compound, case, method, remark, quadrupole coupling C_Q of ¹⁷O [MHz], field-gradient asymmetry η
"InGaZnO₄ (amorphous, low density, 4.75 g/cm³)", "O atom (bonded to 1 In, 1 Ga and 1 Zn; 3.74 Å from the defect) at an O vacancy holding one H (charge -1; as H on metal; the missing O was bonded to 1 In and 2 Ga; nearest metals Ga at 1.6 Å, Ga at 1.8 Å, In at 2.3 Å, Zn at 3.2 Å and Zn at 3.2 Å)", DFT (r2SCAN), "such values missed their lab check; a learned potential made the glass; metals trap two of the electrons, and in HSE06 such forms are almost never as stable as charge +1", 4.78, 0.54